First-principles data

At the DFT-r2SCAN level, AlCrO3 (0001) (R-3, No. 148) shows a surface energy σ of 1.83 J m⁻².
According to the study of doping limits (r2SCAN, against HSE06's band edges), CdZnSn2O6 (R3, No. 146) has an EF − EV at the p-type doping limit of 1.82 eV and an E_CBM − E_pin for n-type doping of -1.07 eV.
According to DFT-r2SCAN, Ta5Ir31Pd4 (P-6m2) has a calculated bandgap energy of 0.00 eV.
At the r2SCAN+rVV10 level, InP6N11 (C2/m, No. 12) shows a bulk modulus of 211 GPa.
At the derived from HSE06, and from the study of doping limits (r2SCAN+rVV10, against HSE06's band edges) level, monoclinic gallium(III) selenide shows an energy span from the hole-doping limit to the electron-doping limit of 2.13 eV.
According to HSE06+D3, InSCl (R3m, No. 160) has a volume of 23.7 Å^3/atom.
According to band alignment (HSE06, as a correction to r2SCAN+rVV10), a (100)-oriented surface of In(SeO4)(OH) (P-1, No. 2) (against: Si) (remark: about 0.9 eV less on a face of like energy) has a hole barrier height from Si (HSE06) of 5.28 eV.
At the r2SCAN+rVV10 level, Re2Se3S (P-1, No. 2) shows a formation energy per atom of -0.50 eV per atom.
At the derived from HSE06, and from the study of doping limits (r2SCAN+rVV10, against HSE06's band edges) level, CdSb2 (I4_122, No. 98) shows an energy span from the hole-doping limit to the electron-doping limit of 0.77 eV.
According to r2SCAN+rVV10, thallium indium diselenide (C2/c, No. 15) has a density of 6.60 g/cm^3, an energy relative to competing phases of 28 meV atom⁻¹ and a cohesive energy of the solid of 3.24 eV per atom. In the lab, TlInSe2 (tetragonal, I4/mcm) shows a density of 7.18 g/cm³ (single crystal, 293 K).
According to DFT-r2SCAN, Pd5Pb3 (Pmmn, No. 59) has a formation energy per atom of -0.28 eV per atom.
According to the study of doping limits (r2SCAN, against HSE06's band edges), NaB5C (P4mm, No. 99) has an EF − EV at the p-type doping limit of -1.06 eV, an E_CBM − E_pin for n-type doping of 0.66 eV and a minimum of the electron and hole doping limits of -1.06 eV.
According to HSEsol, SrCa3Mn8O16 (Pm, No. 6) has a calculated minimum direct band gap of 3.10 eV, a density of 5.03 g/cm^3 and an energy relative to competing phases of 45 meV atom⁻¹.
At the DFT-r2SCAN level, Au2AlO2 (P-3m1) shows a formation energy per atom of -1.61 eV per atom.
At the DFT-r2SCAN level, hexagonal Laves phase CeOs2 (0001) shows a surface energy σ of 2.08 J m⁻².
At the r2SCAN+rVV10 level, MgPTe3 (R-3) shows a density of 4.86 g/cm^3, an energy relative to competing phases of 47 meV atom⁻¹ and a cohesive energy of the solid of 2.96 eV per atom.